Calculated properties

| compound | system | method | remark | result |
|---|---|---|---|---|
| α-cristobalite SiO2(101) with 4.9 single silanols per nm² | C atom (in a molecule with no bond to the surface; bonded to 4 C; one of 2 alike) of intact adsorbed 2,2,6,6-tetramethyl-3,5-heptanedione (enol), coverage 0.61 per nm² | PBEsol ΔSCF on r2SCAN+rVV10 geometries | not checked against measurements | core-level C 1s binding-energy shift (relative to C bonded to 4 C in gaseous Hthd, a mean over 2 such atoms) 0.15 eV |
| TiSi2(001) (Strukturbericht C54, clean surface) | surface Si atom (bonded to 4 Ti and 2 Si, and to Sn of the adsorbate; level with the adsorbate-free surface's top heavy atom) beside intact adsorbed Sn(NMe2)4, coverage 0.64 per nm² | RPBE ΔSCF on r2SCAN+rVV10 geometries | its lab check passed, but had no case like this; the thin slab distorts; the surface is metastable, as it has a lower form; partly dissociated, with a bond stretched by over 18%; at best metastable, as a reacted form is lower | Si 2p3/2 core-level binding energy (CLBE, Fermi-level reference, aligned to one measured peak) 99.22 eV; Si 2p3/2 core-level shift with respect to the substrate line 0.14 eV |